With PBEsol, of the electrons alone, at long wavelengths, we obtain for SrLa$_4$Ti$_4$O$_{15}$ (No. 165) a refractive index of 2.478 and an optical birefringence of 0.126.

With r2SCAN, of the electrons alone, at long wavelengths, we obtain for K2SnF6 (P-3m1) a refractive index of 1.435 and an optical birefringence of 0.012.